crystal; space group; system; method; remark; result
RhPt2Zn; No. 139; (100) surface, thickness t = 3.8 Å; WC; -; "near-Fermi-level density of states (DOS, window half-width ≈ 0.2 eV) 1.293 states/eV per atom; largest single-site spin moment (m_max) 0.000 μ_B"
ZrIrSi; -; (100)-cut slab, approx. thickness 13 Å, Sn instead of the outermost Si; HSE06; -; near-Fermi-level density of states (DOS, window half-width ≈ 0.2 eV) 0.535 states/eV per atom
YRh2Sn; No. 194; (10-10) surface, thickness t = 3.8 Å; r²SCAN+D3(BJ); -; near-Fermi-level density of states (DOS, window half-width ≈ 0.2 eV) 0.747 states/eV per atom
Sc4Pd5Ag; No. 123; (110) surface, thickness t = 9.3 Å; rev-vdW-DF2; doubtful; near-Fermi-level density of states (DOS, window half-width ≈ 0.2 eV) 0.545 states/eV per atom
Ag5Cu; No. 38; (010) surface, thickness t = 8.4 Å; HSE12; -; near-Fermi-level density of states (DOS, window half-width ≈ 0.2 eV) 0.233 states/eV per atom
Fe2Co2Pd; No. 139; -; optB88-vdW; -; "near-Fermi-level density of states (DOS, window half-width ≈ 0.2 eV) 0.805 states/eV per atom; spin polarization around the Fermi energy -45.01 %; largest single-site spin moment (m_max) 2.560 μ_B"
Zr3PtPd2Zn3; No. 189; -; MGGAC; -; near-Fermi-level density of states (DOS, window half-width ≈ 0.2 eV) 0.697 states/eV per atom
LaAu2ZnAl; No. 119; -; MS-PBEl; -; near-Fermi-level density of states (DOS, window half-width ≈ 0.2 eV) 0.649 states/eV per atom
La2Ir2Pt2P3; I-4m2; -; r2SCAN; -; near-Fermi-level density of states (DOS, window half-width ≈ 0.2 eV) 0.373 states/eV per atom
PtNi4CuAl4; No. 38; -; BEEF-vdW; -; near-Fermi-level density of states (DOS, window half-width ≈ 0.2 eV) 0.513 states/eV per atom
HfPtSi; No. 11; (010) surface, thickness t = 3.9 Å; rev-vdW-DF2; -; near-Fermi-level density of states (DOS, window half-width ≈ 0.2 eV) 0.473 states/eV per atom
Mg3Y3Pd2Au; P-62m; (10-10) surface, 6.4 Å film; r²SCAN+SOC; -; near-Fermi-level density of states (DOS, window half-width ≈ 0.2 eV) 0.805 states/eV per atom